Simulation summary

Crystal	Symmetry	Theory	Result
Bi3BO6	Pnma	r²SCAN + SOC	valence spin splitting 0.00 meV; valence spin splitting coefficient α 0.00 eV Å; conduction spin splitting 0.00 meV; conduction spin splitting coefficient α 0.00 eV Å
F6MgMnTl2	Fm-3m	r²SCAN+U	nearest neighbours (Mg–F) 2.01 Å; nearest neighbours (Mn–F) 2.14 Å; nearest neighbours (Tl–F) 2.94 Å
Br6FLi4Mn	F-43m	r²SCAN+U+rVV10	colour CIELAB (L*) 29; colour CIELAB (a*) 2; colour CIELAB (b*) -10; colour CIELAB (C*) 10
HfNi2Ta3	Fmm2	r²SCAN	resistivity times mean free path along worst axis 13.5 ×10⁻¹⁶ Ω m²